Calculated properties

We ran r2SCAN on r2SCAN+rVV10 geometries on a surface Ti atom (bonded to 5 O and H; 0.8 Å below the adsorbate-free surface's top heavy atom) beside intact adsorbed SiH3(NiPr2) on pristine anatase TiO<sub>2</sub>(101) (surface coverage 0.86 nm⁻²) (remark: less sure, as electrons probably drifted into a level that the hole pulls down) and found that its Bader charge of Ti (with the core hole, counting its charge) is 2.03 e.